{"formula": "FeCo4Al", "sg": "C2/m, no. 12", "xc": "r2SCAN+rVV10", "mass density [g/cm^3]": 7.81, "E_hull (compound itself excluded from the hull) [meV per atom]": 59, "cohesive energy E_c [eV atom⁻¹]": 4.96, "density of states at the Fermi level [per eV per atom]": 0.73}
{"formula": "LiPd2In4", "sg": "P4/mmm, no. 123", "xc": "r2SCAN", "lowest principal value of ρ_e-ph at 300 K from r2SCAN with any correction for spin-orbit interaction [μΩ cm]": 7.36}